DFT results

amorphous SiO2 with 4.1 OH/nm², reaction O-H* + Ru(EtCp)2 → O-Ru(EtCp)* + EtCpH (Ru(EtCp)2 = bis(ethylcyclopentadienyl)ruthenium) at a full inhibitor layer of (dimethylamino)trimethylsilane (bound by SiMe3(NMe2) + H* → SiC3H9* + C2H7N; 2.8 per nm²), 1.45 nm² of surface per supercell by r²SCAN+rVV10 (remark: an unconfirmed saddle; one patch of a glass that a learned potential made; the slab has a lower form) → H–C distance between the reacting atoms in the transition state 1.30 Å, Ru–O distance between the reacting atoms in the transition state 2.26 Å, O–H distance between the reacting atoms in the transition state 1.30 Å, rTS(Ru–C), shortest of 5 reacting contacts 2.20 Å, rTS(Ru–C), longest of 5 reacting contacts 2.95 Å